According to r²SCAN, strontium orthogermanate [I4/mmm] (300 K) has a median free path (heat carriers) of 46 nm, a median speed (heat carriers) of 3.5 km/s and a median lifetime (heat carriers) of 12 ps.
At the r²SCAN level, L11 PtCu [R-3m] (600 K) shows a median free path (heat carriers) of 5.7 nm, a median speed (heat carriers) of 2.1 km/s and a median lifetime (heat carriers) of 2.2 ps.
At the r2SCAN+rVV10 level, Bi2AsS2 [C2/m] (300 K) shows a median free path (heat carriers) of 24 nm, a median speed (heat carriers) of 1.5 km/s and a median lifetime (heat carriers) of 16 ps.
According to r²SCAN, gadolinium oxyselenide [P-3m1] (300 K) has a median free path (heat carriers) of 44 nm, a median speed (heat carriers) of 2.3 km/s and a median lifetime (heat carriers) of 20 ps.
At the r2SCAN+U level, NiTiTeO6 [P-31c] (300 K) shows a median free path (heat carriers) of 42 nm, a median speed (heat carriers) of 3.4 km/s and a median lifetime (heat carriers) of 10 ps.
At the r²SCAN level, AgCuAl2S4 [I-42m] (600 K) shows a median free path (heat carriers) of 6.4 nm, a median speed (heat carriers) of 2.7 km/s and a median lifetime (heat carriers) of 2.2 ps.
At the r²SCAN level, Sr3AlHO4 [I4/mcm] (at 300 K) shows a median free path (heat carriers) of 4.0 nm, a median speed (heat carriers) of 2.7 km/s and a median lifetime (heat carriers) of 2.1 ps.
At the r2SCAN+rVV10 level, SrYAgSe3 [P21/m] (at 300 K) shows a median free path (heat carriers) of 21 nm, a median speed (heat carriers) of 1.9 km/s and a median lifetime (heat carriers) of 11 ps.
At the r²SCAN level, LAO [Imma] (600 K) shows a median free path (heat carriers) of 1.8 nm, a median speed (heat carriers) of 3.7 km/s and a median lifetime (heat carriers) of 0.47 ps.
According to r²SCAN, CuZnPtO4 [Imma] (at 600 K) has a median free path (heat carriers) of 69 nm, a median speed (heat carriers) of 2.7 km/s and a median lifetime (heat carriers) of 21 ps.
At the r2SCAN+rVV10 level, Cs3Y2Br9 [R-3c] (300 K) shows a median free path (heat carriers) of 4.6 nm, a median speed (heat carriers) of 1.2 km/s and a median lifetime (heat carriers) of 3.5 ps.
According to r²SCAN, Y3CuSiSe7 [P63] (at 300 K) has a median free path (heat carriers) of 24 nm, a median speed (heat carriers) of 2.2 km/s and a median lifetime (heat carriers) of 10 ps.